Computed values

formula & symmetry & case & theory & remark & result \\
\hline
amorphous In-Ga oxide (In:Ga = 3:1) & - & O atom (neighbours Ga at 1.98 Å (which has 4 O), Ga at 2.08 Å (5 O), In at 2.24 Å (5 O), In at 2.29 Å (5 O); 2.19 Å from the defect) at an O vacancy (charge +2; the missing O was bonded to 2 In and 1 Ga; nearest metals In at 2.3 Å, Ga at 2.3 Å, In at 2.4 Å, Ga at 3.2 Å and In at 3.4 Å) & LAK ΔSCF on r2SCAN geometries & not checked against measurements; a learned potential made the glass; includes a lasting rearrangement of the glass; without the cell's charged background, about 0.2 eV higher per unit of positive charge & oxygen 1s core-level binding energy minus its mean value in the film without defects 0.60 eV \\
bixbyite In2O3 & Ia-3 & N on O's site next to Ti on In's site, charge 0, on the In site with 6 O at 2.13 to 2.23 Å, atom: N with 1 Ti at 1.86 Å and 3 In at 2.22 to 2.25 Å, part of the defect & PBEsol ΔSCF on r2SCAN geometries & such values missed their lab check & N 1s core-level shift with respect to N_O in the -1 charge state 0.55 eV \\